Computed values

Q: What does HSE06 give for a titanium–zirconium defect pair (Ti_Hf–Zr_Hf) in polar orthorhombic HfO2 in Pca2_1, No. 29 (charge -1, spin 1/2, about C1 symmetry, nucleus: Hf with 7 O at 2.05 to 2.26 Å, 3.54 Å from the atom with the most spin) (remark: hardly checked against measurements for such a metal; the electron may be partly the host's own; the isotropic part lacks core polarization)?
A: The principal ¹⁷⁷Hf hyperfine value (smallest in size) is 4.42 MHz, the principal ¹⁷⁷Hf hyperfine value (middle in size) is 4.63 MHz and the principal ¹⁷⁷Hf hyperfine value (largest in size) is 5.13 MHz.